one B atom on free-standing pristine monolayer h-BN
functional: HSE06-D3(BJ) on r²SCAN+rVV10 geometries
remark: r2SCAN+rVV10 missed the one such barrier measured; bonds of the sheet break open; changing places with one of the sheet's atoms may be far easier; partly strain, at r2SCAN+rVV10's lattice constant
E(TS) − E(sheet) − E(free atom) for passage through the sheet: 1.45 eV

δ-Pd2Al3 (P-3m1), r2SCAN structure
functional: HSE06 + Boltzmann transport with a constant mean free path
remark: not checked against measurements
orbital MR (B ⊥ I, Bλ = 100 T nm, three-axis average): 0.91 %
orbital MR (B ⊥ I, Bλ = 1000 T nm, three-axis average): 27 %
three-axis-averaged longitudinal orbital magnetoresistance at Bλ = 100 T·nm: 0.41 %
three-axis-averaged longitudinal orbital magnetoresistance at Bλ = 1000 T·nm: 7.7 %

Al2 Y1 (Fd-3m), Al_Y
functional: r2SCAN
ΔV_rel, 192-site supercell: -7.7 Å3
minimum interatomic distance between the defect atom and Y: 3.25 angstrom
Bader charge on the Al point-defect atom: -0.10 e

low-density amorphous structure of InGaZnO4 at 5.24 grams per cubic centimetre, Ga atom (bonded to 4 O at 1.79 to 1.86 Å), melt-quench model no. 3, without defects
functional: LAK on r²SCAN geometries
remark: such values missed their lab check; a learned potential made the glass
⁷¹Ga quadrupole coupling constant (C_Q): -16.1 MHz